- monoclinic TaHfSe$_2$Te$_2$ [Pm], free-standing 2D crystal, 1 layer: PET-OMAD-S (machine-learned potential) (remark: doubtful: it includes the strain energy of another functional's geometry) heat of formation -0.78 eV/atom